formula  space group  system  theory  remark  result
CsCuF₆  R3̄  -  r2SCAN+SOC  doubtful: the cell may not be fully relaxed  effective mass of electrons 4.00 m_e
Cu₂CdGeSe₂Te₂  C2  biaxial ε∥ = -1.6%, (010) plane  HSE  -  calculated band gap 0.8 eV